Calculated properties

short-circuited Ru(0001)/Pca2_1-HfO$_{2}$(111)/Ru(0001) heterostructure, 6 cation planes thick, hcp Ru strained to fit the film, abrupt single-domain model, polarization counted from cubic fluorite, polarized from bottom to top, with one O vacancy just above cation plane 1 from the bottom (by its place in the cubic fluorite), on a site that is threefold in the bulk, one per 45 Å², neutral cell by PBEsol with a finer k-mesh on r²SCAN+rVV10 geometries (remark: not checked against measurements; the vacancy moved to another sort of site, and these values are for that one) → uncorrected vacancy formation energy referenced to O$_{2}$ at 0 K 3.52 eV
MgO(100) (clean surface), C atom (bonded to 3 H and Si; one of 2 alike) of intact adsorbed SiMe2(NMe2)2, areal coverage of 0.71 per square nanometer by HSE06 ΔSCF on r²SCAN+rVV10 geometries (remark: not checked against measurements) → C 1s CLS (ref.: C bonded to 3 H and 1 Si in BDMADMS gas) -0.09 eV
amorphous oxide of In and Zn in the atomic ratio 1:2, Zn atom (bonded to 3 O and 1 H; to 4 O without the defect; 1.82 Å from the defect) at an O vacancy holding one H (charge +1; as H on metal; the missing O was bonded to 4 Zn; nearest metals Zn at 1.8 Å, Zn at 1.8 Å, Zn at 2.0 Å, Zn at 2.4 Å and Zn at 3.1 Å) by r²SCAN (remark: not checked against measurements; a learned potential made the glass; without the cell's charged background, about 0.2 eV higher per unit of positive charge; with the core hole its sign may differ) → Zn 1s XPS binding energy shift (initial-state approximation) referenced to the mean of all Zn sites in the defect-free film 0.53 eV, initial-state chemical shift of the Zn 1s XPS binding energy from the same atom's defect-free value 0.85 eV
amorphous In-Zn oxide (In:Zn = 1:5), O atom (neighbours Zn at 1.97 Å (which has 4 O), Zn at 2.01 Å (4 O), Zn at 2.01 Å (4 O), Zn at 2.10 Å (4 O); 2.02 Å from the defect) at an O vacancy (charge +2; the missing O was bonded to 4 Zn; nearest metals Zn at 1.9 Å, Zn at 2.0 Å, Zn at 2.1 Å, Zn at 2.9 Å and Zn at 3.3 Å), 1 eV broadening, energy scale calibrated to ZnO's measured peak by r²SCAN with a full core hole (remark: such values missed their lab check; a learned potential made the glass) → O K-edge XANES onset energy at σ = 0.25 Mb 531.96 eV, O K-edge absorption centroid position in the 528–548 eV window 538.44 eV, location of the 1st of 2 maxima in the O K-edge absorption cross-section 534.6 eV, O K-edge absorption peak energy (2nd of 2 peaks) 547.2 eV
amorphous In-Ga oxide (In:Ga = 2:1), Ga atom (bonded to 4 O; 3.59 Å from the defect) at interstitial H (charge -1; as a hydroxyl; nearest metals Ga at 2.5 Å, In at 2.5 Å, In at 2.9 Å, In at 2.9 Å and Ga at 2.9 Å) by r²SCAN (remark: such values missed their lab check; a learned potential made the glass; metals trap two of the electrons, and in HSE06 such forms are almost never as stable as charge +1; includes a lasting rearrangement of the glass; the sign means little, as η is near 1) → ⁷¹Ga NMR quadrupolar coupling parameter C_Q 17.5 MHz, EFG asymmetry parameter η 0.96
clean Co(0001) surface, Cl atom (bonded to Al, and to Co of the surface; one of 3 alike) of intact adsorbed AlCl3, areal coverage of 1.19 per square nanometer by RPBE ΔSCF on r²SCAN+rVV10 geometries (remark: not checked against measurements; at best metastable, as a reacted form is lower) → ΔBE(Cl 2p3/2) vs. Cl bonded to Al in AlCl$_{3}$(g) (adsorbate-free surface work function Φ added) -2.90 eV
niobium diboride (NbB$_{2}$) (space group P6/mmm, No. 191), vacancy-assisted K migration, replacing niobium, with a niobium-site vacancy as its partner by PBEsol on r²SCAN geometries (remark: the same calculation in r2SCAN missed its lab check) → activation energy for diffusion with a frozen-in vacancy concentration 6.39 eV
titanium silicon carbide (Ti$_{3}$SiC$_{2}$) (space group P6$_{3}$/mmc, No. 194), vacancy-assisted Bi migration, replacing silicon, with a silicon-site vacancy as its partner by PBEsol on r²SCAN geometries (remark: the same calculation in r2SCAN missed its lab check; diffusion in real samples may be far faster) → activation energy for diffusion including the vacancy formation energy relative to bulk silicon 3.19 eV
Al/Rh-terminated RhAl(110) with F in a subsurface interstitial position, 10.6 F/nm² adlayer (8 per cell), weakest-bound atom placed in its most stable position 2.15 to 4.3 Å beneath the surface, all others adsorbed by rev-vdW-DF2 (remark: this method missed its lab check on pure metals; the layer reconstructs the surface, and other reconstructions may be lower; metastable, as a structure with a displaced host atom lies over 1 eV lower; reference state: metastable, as a structure with another adatom moved lies lower) → energy with respect to surface-adsorbed F 4.09 eV
clean monoclinic HfO$_{2}$(001) surface, surface Hf atom (bonded to 5 O, and to N of the adsorbate; 0.9 Å below the adsorbate-free surface's top heavy atom) beside intact adsorbed N2, areal coverage of 0.95 per square nanometer by r²SCAN+rVV10 (remark: the surface is metastable, as it has a lower form) → shortest Hf–O bond 1.96 angstrom, largest bond length d(Hf–O) 2.27 angstrom, length of the Hf-N bond to the adsorbed species 2.53 angstrom
pair of neutral Os and Hg atoms in vacuum, lowest-energy state found, zero impact parameter, as a function of c.m. collision energy by scalar-relativistic CCSD(T) (remark: not checked against measurements; lacks spin-orbit coupling, which matters here; less sure, as one determinant describes the pair poorly) → apsis of the collision at 1 eV 2.318 angstrom, apsis of the collision at 3 eV 2.111 angstrom, apsis of the collision at 10 eV 1.846 angstrom
beta-Ga2O3 (space group C2/m), vacancy of Ga next to interstitial H, on the Ga site with 4 O neighbours at a mean 1.84 Å, net spin 1 μB at charge -1 and 0 μB at charge -2, in a metastable form at charge -1 by HSE06 + one-dimensional multiphonon theory (remark: the carrier changes its orbital on the way; the host also self-traps holes; from an extrapolated curve; near or past the s-wave limit, so it only shows fast capture; such values missed their lab check badly, and real capture can be far faster) → hole trapping cross-section at 300 K, direct multiphonon mechanism, trap charge -2 before capture 4.8e-14 cm², hole trapping cross-section at 150 K, direct multiphonon mechanism, trap charge -2 before capture 8.2e-14 cm², hole trapping cross-section at 450 K, direct multiphonon mechanism, trap charge -2 before capture 3.6e-14 cm², direct multiphonon hole capture coefficient at 300 K for the defect in charge state -2 2.9e-07 cm³/s, activation energy of the hole capture cross section near 300 K for charge state -2 -0.02 eV
Ge (Fd-3m) with Zn on 1.56% of the Ge sites (6.8×10²⁰ cm⁻³), periodic array of neutral dopants, at the undoped r2SCAN lattice, no spin-orbit coupling, conduction band edge taken at L by r²SCAN (remark: not checked against measurements) → E$_{c}$(Γ) − E$_{CBM}$ in the undoped host -0.061 eV, doping shift ΔE$_{Γ}$ − ΔE$_{c}$ of the CB valley at Γ relative to the band edge 0.028 eV, energy of the Δ valley (0.81 of the way from Γ to X) above the conduction band minimum in the undoped host 0.346 eV, change in E$_{valley}$ − E$_{c}$ on doping for the conduction valley at k = 0.81 ΓX -0.010 eV
amorphous oxide of In and Zn in the atomic ratio 2:1, O atom (bonded to 4 In at 2.11 to 2.40 Å), quenched, defect-free, sample ID 5 by r²SCAN (remark: such values missed their lab check; a learned potential made the glass) → nuclear quadrupole coupling constant C_Q of ¹⁷O 2.92 MHz, EFG asymmetry parameter η 0.42
ring adsorbate cyclo[CH(SiCl$_{3}$)CHCHCHCH] on TiSi$_{2}$ (C54)(131) (Si/Ti-terminated, a < b < c) by rev-vdW-DF2 (remark: this method missed its lab check on binding energies; some starts fell apart, so it may be short-lived) → harmonic free energy of adsorption at 10 Pa and 200 °C -0.46 eV, harmonic free energy of adsorption at 10 Pa and 300 °C -0.16 eV, harmonic free energy of adsorption at 10 Pa and 400 °C 0.14 eV
monoclinic (P21/c) ZrO2 with C on 1.56% of the anion sites and compensating vacancies on 1.56% of the O sites, stress-free, Zr32CO62 cell by HSE06 on r²SCAN+rVV10 geometries (remark: not checked against measurements) → highest occupied energy level vs. that of the polar Pca2_1 polymorph, aligned on the anions -0.05 eV, CBM relative to the polar Pca21 phase's CBM, anion-aligned -0.15 eV
β-silicon nitride, Si$_{\mathrm{N}}$–Hf$_{\mathrm{Si}}$ center, charge +3, on the N site with 3 Si at 1.73 to 1.74 Å, atom: Hf with 6 N at 2.48 to 2.64 Å and 4 Si at 2.56 to 2.95 Å, part of the defect by r²SCAN ΔSCF (remark: such values missed their lab check, which had only other elements; the frozen core may make Hf's shifts 10 to 20% too large) → Hf 4f core-level binding energy shift relative to substitutional Hf on the Si site in charge state 0 2.26 eV, Hf 4f initial-state CLS vs. Hf_Si (q = 0) 2.89 eV, final-state screening term in ΔE$_{B}$(Hf 4f) relative to Hf_Si(q = 0) -0.63 eV
amorphous SiO2 with 4.1 OH per nm², reaction (O)2GaMe* + H2O → (O)2Ga(OH)* + CH4 (co-reactant's ligand exchange; following O-H* + GaMe3 → O-GaMe2* + CH4 and then O-H* + O-GaMe2* → (O)2GaMe* + CH4; the grafted Ga is bonded to two O of the surface), 1.45 nm² cell by HSE06-D3(BJ)//r²SCAN+rVV10 with a CCSD(T) cluster correction (remark: r2SCAN+rVV10 missed its lab check on barriers; one patch of a glass that a learned potential made) → activation energy E$_{a}$ measured from the adsorbed state 1.90 eV, saddle-point energy relative to the reactant asymptote 0.87 eV, reverse barrier from the adsorbed products 1.62 eV
HZO (HfZrO$_{4}$) (space group Pc, No. 7), Ti$_{\mathrm{Hf}}$–F$_{\mathrm{O}}$ center, polar orthorhombic phase, Hf and Zr in alternate (001) planes, charge +2, spin 1/2, on the O site with 1 Hf and 2 Zr at a mean 2.11 Å, about C1 symmetry, nucleus: Ti with 6 O at 1.88 to 2.11 Å and 1 F at 2.44 Å, part of the defect, 2.1 Å from the atom with the most spin by HSE (remark: transition-metal guests' couplings missed their lab check; the orbital term is left out, and may be large) → A$_{dip}$(⁴⁷Ti) (A∥ = A$_{iso}$ + 2A_dip) 0.23 MHz
GaAl$_{3}$P$_{4}$ (space group P$\bar{4}$3m, No. 215), point defect W$_{\mathrm{i}}$, alloy with an ordered atomic arrangement by r²SCAN with HSE06 band edges (remark: a lower state may be missing; spin-orbit coupling matters here, and is left out; less sure for a partly filled d or f shell; a charge may not be stable; an unsure finite-size correction) → (3+/2+) defect level above the top of the valence band 0.13 eV, (3+/2+) defect level below the bottom of the conduction band 2.18 eV
Ti-site Pt in amorphous TiB$_{2}$, averaged over sites by RPBE on r²SCAN geometries (remark: not checked against measurements; a learned potential made the glass; sites were chosen for an easy hop of the host's atom) → jump barrier into an adjacent titanium vacancy 0.94 eV
4H-silicon carbide, Ga$_{\mathrm{Si}}$–Cl$_{\mathrm{C}}$ center, 4H polytype, charge -1, spin 1/2, on the hexagonal site of C and the hexagonal site of Si, about C1 symmetry, nucleus: Si with 4 C at 1.89 Å and 1 Si at 2.63 Å, 2.63 Å from the atom with the most spin by r²SCAN on HSE06 geometries (remark: rough, as it's sensitive to the k-mesh; the isotropic part lacks core polarization) → Si-29 contact hyperfine constant -17.8 MHz, A$_{dip}$(²⁹Si) (A∥ = A$_{iso}$ + 2A_dip) -1.33 MHz
a-InGaZnO$_{4}$ cooled at a rate of 3 × 10¹² K/s, Zn atom (bonded to 4 O; 3.89 Å from the defect) at interstitial H (charge +1; as a hydroxyl; nearest metals Ga at 2.5 Å, In at 2.7 Å, Ga at 2.9 Å, In at 3.1 Å and Zn at 3.1 Å) by r²SCAN (remark: such values missed their lab check; a learned potential made the glass) → ⁶⁷Zn quadrupole coupling C_Q (eQV_zz/h) 13.4 MHz, EFG asymmetry parameter η 0.71
amorphous oxide of In and Ga in the atomic ratio 1:2, O atom (bonded to 3 Ga; 3.30 Å from the defect) at interstitial H (charge -1; as H on metal; nearest metals Ga at 1.5 Å, Ga at 2.8 Å, Ga at 3.0 Å, Ga at 3.3 Å and In at 3.4 Å) by HSE06 on r²SCAN geometries (remark: such values missed their lab check; a learned potential made the glass; usually not the lowest form at this charge) → nuclear quadrupole coupling constant C_Q of ¹⁷O 6.31 MHz